Within ωB97M-V/SMD//B3LYP-D4 with no outer waters, aqueous [Co(C5H7O2)(H2O)4]²⁺ (octahedral, singlet, ligand bound by 2 carbonyl O; ligand, in any protonation state: acetylacetonate) is found to have an IAO partial charge of Co of 1.48 e, an intrinsic atomic orbital charge on the acetylacetonate ligand of -0.30 e, a mean IAO charge of the aqua ligands of 0.21 e and a net atomic charge of the most positive H from IAO population analysis of 0.452 e.